Pb2CdHgSn4Se8 in P2/m was studied in PET-OMAD-S (machine-learned potential) (remark: doubtful: the cell and its end members may not have kept one structure), where its energy of mixing from PbCdSn2Se4 and PbHgSn2Se4 in the Cccm structure equals -0.885 meV/atom.